Task: estimate the VASP (PBE) result for the As center in Al30In6N36.
Answer: trap level above the valence band edge 0.5401 eV, hole capture barrier ΔEb 0.0655 eV, temperature position of the DLTS peak 287 K and radiative capture coefficient Cn 2.28 10⁻¹³ cm³/s

Task: estimate the HSE06 with charge correction, band edges from PBE+U corrected to HSE06 result for the Ca defect in 3e16 cm⁻³ doped Ga21In15N36 of thickness 250 nm.
Answer: trap level above the valence band edge 0.4775 eV

Q: What does VASP (PBE+U) give for the As center in Al8Ga28N36?
A: The trap level above the valence band edge is 0.3470 eV, the hole capture barrier ΔEb is 0.00741 eV, the log10 of the capture coefficient for holes is -6.44 cm³/s and the PL emission energy is 3.14 eV.

Q: What does VASP (PBE+U) give for Ga32In4N36 containing the Ca–S defect complex?
A: The trap level above the valence band edge is 0.4387 eV, the hole capture barrier ΔEb is 0.00125 eV, the log10 of the capture coefficient for holes is -6.85 cm³/s and the PL emission energy is 1.95 eV.

Task: estimate the VASP (PBE+U) result for the Sr center in Al6Ga30N36.
Answer: trap level above the valence band edge 1.084 eV, log10 of the capture coefficient for holes -7.60 cm³/s, temperature position of the DLTS peak 503 K and radiative capture coefficient Cn 0.113 10⁻¹³ cm³/s

Q: What does VASP (PBE+U) give for a layer of Ga20In16N36 25 nm thick containing barium impurities?
A: The trap level above the valence band edge is 1.021 eV, the electron capture barrier is 0.0597 eV, the base-10 logarithm of the SRH lifetime τ_SRH is -9.36 s and the IQE at 1000 A/cm² is 0.536 %.

Task: estimate the VASP (PBE+U) result for the As center in Al4Ga32N36.
Answer: trap level above the valence band edge 0.2907 eV, hole capture barrier ΔEb 0.00338 eV, log10 of the capture coefficient for holes -6.31 cm³/s and PL emission energy 2.98 eV

Q: What does VASP (PBE+U) give for Al6Ga30N36 containing the Li–O defect complex?
A: The trap level above the valence band edge is 1.057 eV, the hole capture barrier ΔEb is 0.135 eV, the log10 of the capture coefficient for holes is -6.04 cm³/s and the temperature position of the DLTS peak is 447 K.

Task: estimate the VASP (PBE+U) result for GaN containing the Sr–P defect complex.
Answer: trap level above the valence band edge 1.313 eV, PL emission energy 1.55 eV and radiative capture coefficient Cn 0.0777 10⁻¹³ cm³/s

Task: estimate the VASP (HSE06 on PBE+U geometries) result for a layer of Al9Ga12In15N36 10 nm thick containing barium impurities.
Answer: trap level above the valence band edge 1.153 eV, electron capture barrier 0.146 eV, base-10 logarithm of the SRH lifetime τ_SRH -8.14 s and log₁₀ of the internal quantum efficiency at a current density of 10 A/cm² 0.0985 %

Task: estimate the VASP (PBE+U) result for Sr in 4 nm of Al2Ga15In19N36.
Answer: trap level above the valence band edge 0.8068 eV, base-10 logarithm of the SRH lifetime τ_SRH -8.91 s and IQE at 1000 A/cm² 12.4 %

Task: estimate the VASP (HSE06 on PBE+U geometries) result for the Sr–O complex in 10-nm-thick Ga18In18N36.
Answer: trap level above the valence band edge 0.4000 eV and electron capture barrier 0.283 eV